Simulation summary

1. reaction N2H4* → 2 NH2* on Ru(10-15) precovered with 0.6 cymene per nm², 1.69 nm² cell, cymene: p-cymene: optB88-vdW//rev-vdW-DF2 (remark: the same calculation in rev-vdW-DF2 missed its lab check on clean surfaces' barriers; the search may have missed a lower arrangement of the layer; any barrier to entering the layer is left out) transition-state energy relative to the gas-phase reactant -1.47 eV
2. gaseous GeCl3(NMe2), name: trichloro(dimethylamino)germane: G0W0@ωB97X-D3(BJ)//ωB97X-D3(BJ) IE of occupied level 1, numbered from the top with degenerate levels merged 9.5 eV, IE of occupied level 2, numbered from the top with degenerate levels merged 11.9 eV, IE of occupied level 3, numbered from the top with degenerate levels merged 12.0 eV, IE of occupied level 4, numbered from the top with degenerate levels merged 12.2 eV, IE of occupied level 5, numbered from the top with degenerate levels merged 12.5 eV, IE of occupied level 6, numbered from the top with degenerate levels merged 13.4 eV
3. amorphous In-Ga mixed oxide with a molar In-to-Ga ratio of 3:1, In atom (bonded to 5 O at 2.02 to 2.27 Å), pristine, quenched model 6: LAK on r²SCAN geometries (remark: such values missed their lab check, which had only other elements; a learned potential made the glass) ¹¹⁵In quadrupole coupling C_Q (eQV_zz/h) -285 MHz
4. wurtzite GaN in P63mc, Fe on Ga's site next to interstitial Be, charge +1, spin 2, about Cs symmetry, nucleus: Fe with 4 N at 1.93 to 2.19 Å and 1 Be at 2.24 Å, part of the defect and with the most spin: r²SCAN on HSE06 geometries ∫(ρ↑ − ρ↓) dV over the atom's Voronoi cell 3.483 electrons
5. 3C-SiC in F-43m, B_Si-B_C associate, 3C polytype, charge -1, spin 1/2, about C3v symmetry, nucleus: Si with 4 C at 1.89 to 1.90 Å, 4.66 Å from the atom with the most spin, mean of 3 alike: HSE06 ∫(ρ↑ − ρ↓) dV over the atom's Voronoi cell 0.019 electrons, site-projected net spin of s character (PAW sphere) 0.003 electrons, local p-channel spin population (PAW-sphere projection) 0.009 electrons, d-projected spin magnetization within the atom's PAW sphere 0.003 electrons
6. NbC in Fm-3m, Ir on C's site: optB86b-vdW on r²SCAN geometries (remark: not checked against measurements) solution energy of Ir relative to bulk Ir and diamond 4.29 eV
7. NH3* dissociation to NH2* + H* on CO/Mo(110) with 12.5 CO species/nm², A = 1.12 nm²: harmonic transition-state theory on RPBE//rev-vdW-DF2 log10 of the reverse rate constant in s⁻¹ at 300 °C, per site at unit coverages 4.6
8. AlN(10-10) terminated by one OH per top Al and one H per top N, loaded with 6.5 HCl/nm², cell area 0.93 nm²: r²SCAN+rVV10 (remark: a rebuilt layer, which a real surface needn't reach; from a provisional projection; the starting surface has a lower form) mean pre-modification ICOHP of the unbroken back bonds to N for a lifted surface Al atom that binds 2 added Cl -5.42 eV, average ICOHP(Al–N) after modification over the back bonds that remain intact for a lifted surface Al bound to 2 added Cl -5.04 eV
9. beta-ZrF4 (100), ligand transfer F* + Ga(NMe2)3 → NMe2* + GaF(NMe2)2, which hands NMe2 to a top Zr atom (originally bonded to 6 F), cell area 1.54 nm²: r²SCAN+rVV10 (remark: this method missed its lab check on barriers; a lower path may exist) E_a from the adsorbed state 0.64 eV, relative energy of the transition state, with the separated reactants as zero -1.33 eV, E_TS − E_products(ads) 0.10 eV
10. Ga dangling bond (backed by three N) with added NH2 near the interface of Al2O3 on Al0.25Ga0.75N(0001), 0.8 Å from the Al2O3/Ga-face Al0.25Ga0.75N(0001) interface (interface 1), on the Al0.25Ga0.75N side: TASK (remark: one site in one model; one charge is only metastable; the glass itself may hold the carrier; a lower structure may be missing; the passivant also bonds to other atoms; its depth differs with its charge; the same calculation in HSE06 missed its lab check) E_t − E_v (+2/+1), Al0.25Ga0.75N -0.22 eV, E_t − E_v (+2/0), Al0.25Ga0.75N -0.09 eV
11. amorphous phase of In-Ga-Zn-O with 1:1:2 cation stoichiometry, O atom (bonded to 2 Ga and 1 Zn; 2.76 Å from the defect) at an O vacancy holding one H (charge +1; as H on metal; the missing O was bonded to 2 Ga and 1 Zn; nearest metals Ga at 1.7 Å, Zn at 2.1 Å, Ga at 2.4 Å, Zn at 3.5 Å and Zn at 3.6 Å): r²SCAN (remark: such values missed their lab check; a learned potential made the glass) ¹⁷O quadrupolar coupling constant C_Q 5.25 MHz, η_Q 0.09
12. amorphous In-Ga mixed oxide with a molar In-to-Ga ratio of 1:2, O atom (neighbours Ga at 1.95 Å (which has 5 O), Ga at 1.99 Å (5 O), In at 2.15 Å (5 O), In at 2.49 Å (5 O); 2.69 Å from the defect) at an O vacancy holding one H (charge +1; as H on metal; the missing O was bonded to 3 In and 1 Ga; nearest metals Ga at 1.9 Å, In at 2.1 Å, In at 2.3 Å, In at 2.7 Å and In at 3.6 Å): r²SCAN (remark: such values missed their lab check; a learned potential made the glass; the sign means little, as η is near 1) ¹⁷O quadrupolar coupling constant C_Q 2.34 MHz, η_Q 0.97